tetragonal Al3Ir4Hf (P4/mmm, no. 123) by DFT-PBEsol => volume 14.4 Å³ per atom
cubic Li6PO5I (F-43m, no. 216) by DFT-HSE06 => calculated smallest direct gap 7.003 eV
rhombohedral AgRbF2 (R-3m, no. 166) by RPA@r2SCAN => energy of formation -1.90 eV per atom
rhombohedral AlGa3N4 (R3m, no. 160) by MACE-MPA-0 (machine-learned potential) => lowest optical phonon at the zone centre (negative if imaginary) 97.91 cm⁻¹
YAgSe2 (P3m1) by rMGGAC => calculated smallest direct gap 2.797 eV
rhombohedral ZnCd3S2Se2 (R3m, no. 160) by r2SCAN+D3(BJ)-ATM => volume 25.2 Å³ per atom
rhombohedral In2MgGeO6 (R3, no. 146) by DFT-PBEsol => mean electron mass 0.23 electron masses
orthorhombic PtIr5 (Cmmm, no. 65) by DFT-r2SCAN => volume 14.4 Å³ per atom
VRu2Zn (P4/mmm), at 4 GPa by r2SCAN+SOC => volume 13.1 Å³ per atom
rhombohedral Al3Ga2P3N2 (R3m, no. 160) by DFT (LDA) (remark: doubtful: it includes the strain energy of another functional's geometry) => energy of formation -0.56 eV per atom
trigonal Zn5MgS4Se2 (P3m1, no. 156), ε_biax = -2% in the (0001) plane by DFT-r2SCAN => strain normal to the (0001) plane 1.243 %
Mn3Cu (Pm-3m), on the lattice of Mn3Pt by PBEsol+DMFT => largest lasting moment of a d shell in the paramagnet 2.388 μB, largest instantaneous moment of a d shell 2.950 μB
hexagonal BiAgCd (P6_3mc, no. 186) by DFT-r2SCAN => bulk modulus 57 GPa
tetragonal Ca3Sr2Ba (P4/mmm, no. 123) by HSE12s => density of states within about 0.4 eV of the Fermi level 1.283 states/eV per atom
cubic Zr3Mg (Pm-3m, no. 221) by SCAN => volume 22.3 Å³ per atom
LiNbO3-type zinc metastannate by WC => calculated smallest direct gap 1.327 eV [measured: band gap 3.4 eV]
Be3Cd3SeTe5 (P3m1) by DFT-PBEsol => mean electron mass 0.18 electron masses
rhombohedral ZnK2RbCsAs2 (R3m, no. 160) by DFT-PBEsol => lowest optical phonon at the zone centre (negative if imaginary) 29.56 cm⁻¹
Cs2ZnGeTe4 (I-42m) by vdW-DF-C09 => energy of formation -0.66 eV per atom
orthorhombic Ga2La2O2Se3S (Pmc2_1, no. 26) by DFT (LDA) (remark: doubtful: it includes the strain energy of another functional's geometry) => energy of formation -1.93 eV per atom
monoclinic Cd2KCsSPo2 (Cm, no. 8) by r2SCAN+rVV10 => calculated band gap 1.44 eV
trigonal TiMoHfN3 (P-3m1, no. 164) by PET-OMAD-S (machine-learned potential) (remark: without LO-TO splitting) => top optical phonon 572 cm⁻¹
hexagonal PdAg5 (P-62m, no. 189), cell parameters taken from Ag5In by DFT-r2SCAN => lowest optical phonon at the zone centre (negative if imaginary) 61.07 cm⁻¹
Sr2NbO4 (I4/mmm), +2% uniaxial strain along [110] by OFR2 => volume 14.5 Å³ per atom